compound & symmetry & case & functional & remark & result \\
\hline
BN* → B* + N* on Al-terminated γ-TiAl(110) & - & - & rev-vdW-DF2 & not checked against measurements & reaction energy with each species adsorbed separately -0.17 eV \\
single adatom of W on Ru(0001) with one quarter of its top-layer sites taken by Ta & - & - & RPBE & not checked against measurements; the added element's arrangement is assumed & Ed (hopping, easiest direction) 1.583 eV \\
AlF2 adsorbate on Ir(111) & - & - & RPBE//rev-vdW-DF2 & the same calculation in rev-vdW-DF2 missed its lab check & reaction energy of formation from solid aluminum, gaseous HF and gaseous H2 -3.53 eV \\
two-atom system of uncharged Mn and Ni in free space & - & lowest electronic state found, relative to the separated-atom limit & scalar-relativistic PBE0 & not checked against measurements & E_int at R = 1.2 Å 24.61 eV; E_int at R = 1.3 Å 15.08 eV; E_int at R = 1.4 Å 8.985 eV; E_int at R = 1.5 Å 5.064 eV; E_int at R = 1.6 Å 2.597 eV; E_int at R = 1.8 Å 0.208 eV \\
InGaZnO4 (R3m) containing 1.4×10²¹ cm⁻³ of Ge_Ga defects (11.1% of Ga sites) & - & crystal with separate Ga and Zn layers, neutral dopants in a periodic supercell, undoped r2SCAN lattice parameters, without SOC & TASK on r2SCAN geometries & the same calculation in HSE06 missed its lab check & computed ΔEg (undoped host, same electron density, jellium background) -0.034 eV; optical gap widening in a charged cell of the undoped host with as many extra electrons and a uniform positive background 1.243 eV; electron optical effective mass (undoped host, same electron concentration, jellium background) 0.473 m_0; unscreened free-carrier plasma energy of the undoped crystal with as many electrons and a uniform neutralising background 1.99 eV \\
tetragonal P42/nmc Hf0.5Zr0.5O2 with Si substituting 6.25% of the cations & - & in-plane lattice fixed to the polar phase's (001) plane at 0% biaxial strain, most stable orientation of this phase, one Hf15Zr15Si2O64 special quasirandom structure & r2SCAN+rVV10 & the tetragonal cell is distorted, and is tetragonal only on average & V per cation 33.46 Å³; mean of the two in-plane normal stresses (positive in tension) 0.4 GPa \\
monoclinic hafnia & - & N(O)-Sr(Hf), charge +2, at a 3-fold site of O, C1 symmetry, local vibrational mode: the highest of 2, mainly a stretch of O-N & RPBE at r2SCAN's lattice & its lab check passed, but had no case like this & harmonic mode frequency ω (96-site supercell, Brillouin zone sampled at one point) 1110 1/cm \\
the reaction Mo(N(CH3)2)2* + H* → Mo(N(CH3)2)* + HN(CH3)2* on Si-terminated Mo5Si3(110) & - & - & RPBE//rev-vdW-DF2 & this method puts whole depositions too far uphill & reaction energy with each species adsorbed separately -0.14 eV \\
ditantalum nitride & P-31m, trigonal & Au dissolved, chemical-potential range limited by precipitation of the pure elements or by vacancies forming spontaneously, without other compounds as competing phases & PBEsol on r2SCAN geometries & not checked against measurements & activation energy for interstitial diffusion at equilibrium under Ta-rich conditions, referenced to the most stable site 5.32 eV; activation energy for interstitial diffusion at equilibrium under N-rich conditions, referenced to the most stable site 6.90 eV \\
H/Si(110) surface, H-covered everywhere but the reaction site & - & reaction SiCl2(g) → SiCl2* (addition to dangling bonds; the Si atom bridges the two sites) at two bonded surface atoms (bare Si and bare Si), periodic surface cell, 1.25 nm² & HSE06-D3(BJ)//r2SCAN+rVV10 with a ωB97M-V cluster correction & not checked against measurements & reaction energy relative to the separated reactants -2.06 eV \\
near-interface oxygen vacancy in a-HfO2/a-InGa3Zn2O8 & - & 1.4 Å into the amorphous InGa3Zn2O8 from interface 1, total charge +2, reaction: H in the O vacancy + H on a nearby anion → the vacancy + H2 & r2SCAN meta-GGA & one path at one site in one model; not checked against measurements & barrier for the forward reaction 0.74 eV; activation energy for the reverse reaction, Ea,r 0.73 eV; reaction energy (negative = exothermic) 0.01 eV \\
H interstitial near the amorphous Al2O3/bixbyite In2O3(001) interface & - & host a-Al2O3, depth from interface 2: 4.9 Å, bonded neighbors: 1 O at q = +1, 2 Al at q = -1 & HSE06 hybrid DFT & one site in one model; one charge is only metastable; this method missed its lab check & EV-referenced ε(+1/0) of bixbyite In2O3 5.49 eV; transition level below conduction band of bixbyite In2O3 (+1/0) -2.88 eV; thermodynamic transition level ε(+1/0) relative to the valence band maximum of amorphous Al2O3 5.22 eV; (+1/0) charge transition level below the CBM of amorphous Al2O3 0.22 eV; EV-referenced ε(+1/-1) of bixbyite In2O3 3.97 eV; transition level below conduction band of bixbyite In2O3 (+1/-1) -1.37 eV \\
the gas-phase dissociative electron attachment e⁻ + Ru(CO)2(CNMe) → Ru(CO)(CNMe)⁻ + CO & - & CNMe: methyl isocyanide & PBE0-D3(BJ)//ωB97X-D3(BJ) & not checked against measurements & Eth (thermochemical, 0 K) 1.03 eV \\
anatase TiO2 & - & (100) film at 0% biaxial strain, space group I41/amd, the ideal anatase cell's axes & DFT-LDA & the same calculation in PBEsol on the r2SCAN+rVV10 structure missed its lab check & a-axis high-frequency permittivity ε∞ 6.90; high-frequency relative permittivity ε∞ in the b direction 6.90; high-frequency dielectric constant along c 6.28 \\
Cu & Fm-3m & free-standing 0.75 nm diameter [100] nanowire, 14 atoms per repeat, 300 K, current along the wire & r2SCAN meta-GGA & not checked against measurements & conductance in the ballistic limit (Fermi energy shifted by -0.2 eV) 4.28 G₀; conductance in the ballistic limit (Fermi energy shifted by -0.1 eV) 5.71 G₀; conductance in the ballistic limit (Fermi energy shifted by +0.1 eV) 7.89 G₀; conductance in the ballistic limit (Fermi energy shifted by +0.2 eV) 7.74 G₀ \\
polar orthorhombic (Pca21) ZrO2 with Al on 6.25% of the cation sites and compensating vacancies on 1.56% of the O sites & - & (111) film at +1% biaxial strain, one quasi-random Zr30Al2O63 cell & HSE06 on r2SCAN+rVV10 geometries & not checked against measurements & computed bandgap (counting any defect levels) 5.10 eV \\
gaseous YF⁺ & - & doublet, cation of: yttrium monofluoride & ωB97X-D3(BJ) & - & Y partial atomic charge (Hirshfeld) 1.26 e; F partial atomic charge (Hirshfeld) -0.26 e; Hirshfeld spin density on Y 0.99; Hirshfeld spin density on F 0.01 \\
hydroxyl-covered (0001) face of alpha-Al2O3 bearing 15.3 bridged OH groups per square nanometre & - & C atom (in C4H12NSi; bonded to 3 H and C; one of 3 alike) of the adsorbed product of the step O-H* + SiH2(NHtBu)2 → O-SiH2(NHtBu)* + tBuNH2, 0.73 nm⁻² coverage & r2SCAN ΔSCF on r2SCAN+rVV10 geometries & not checked against measurements; the product may have lower forms & core-level C 1s binding-energy shift (relative to C bonded to 3 H and C in gaseous SiH2(NHtBu)2) -0.70 eV; initial-state part of the C 1s shift (relative to C bonded to 3 H and C in gaseous SiH2(NHtBu)2) -0.11 eV; final-state (screening) part of the C 1s shift (relative to C bonded to 3 H and C in gaseous SiH2(NHtBu)2) -0.59 eV \\
the aqueous reaction SiH2(CH3)(SiH2OH) + HF → SiH3(CH3) + SiH2F(OH) & - & undissociated molecules at 1 mol/L in pure water, no explicit solvent & LC-ωPBE-D3(BJ)/SMD//B3LYP-D4 & checked against only a few measurements; the continuum hydrates HF too weakly & change in Gibbs energy on reaction at 25 °C -140.4 kJ mol⁻¹ \\
bare Mo(110) surface & - & reaction AlMe* → Al* + Me* (further dissociation; following AlMe3 → AlMe2* + Me* and then AlMe2* → AlMe* + Me*; the grafted Al is bonded to four Mo of the surface), periodic surface cell, 1.12 nm² & RPBE//r2SCAN+rVV10 & not checked against measurements & Ea 1.06 eV \\
substitutional Y_Si in the a-SiO2-based stack between Ru(0001) electrodes, O excess 1.1 nm⁻² & - & site 2.6 Å from the electrode's outer plane (interface 1), 4 O neighbours, 10.5×10¹³ /cm² & HSE06 hybrid DFT & one site in one model; run without spin; a hybrid's energy for a metal is a doubtful reference; not checked against measurements & formation energy at the electrode's Fermi level (against hcp Y and Si) -1.70 eV \\
alpha-calcium fluoride & - & Na(Ca) center & DD-RSH-CAM & a lower state may be missing; a further charge may be stable; this method missed its lab check & upper limit of the stable charge-state range 1 e; lowest stable defect charge state -1 e \\
CdS & F-43m & extrinsic stacking fault on (111) & LDA on r2SCAN geometries & - & −eΔφ across the fault, going toward the cation face (φ = electrostatic potential) 0.059 eV \\
model SiOCH: methylated a-SiO2, 2.8 Si-CH3 nm⁻², 1.4 OH nm⁻² & - & reaction O-[C3H9Si]* + Ru(acac)2(CO)2 → O-Ru(acac)(CO)2* + [C3H9Si]acac (Ru(acac)2(CO)2 = bis(acetylacetonato)dicarbonylruthenium) at a full inhibitor layer of (dimethylamino)trimethylsilane (bound by SiMe3(NMe2) + H* → SiC3H9* + C2H7N; 0.7 per nm²), surface cell area 1.45 nm², p = 10 Pa & transition-state theory on r2SCAN+rVV10 & not checked against measurements; one patch of a glass that a learned potential made; the slab may have a lower form; with estimated vibrations & lg(A/s⁻¹) for the forward reaction of the adsorbed reactant, T = 250 °C 11.7; log10 of the first-order rate constant for reaction of the adsorbed species, in s⁻¹, at 250 °C -20.3 \\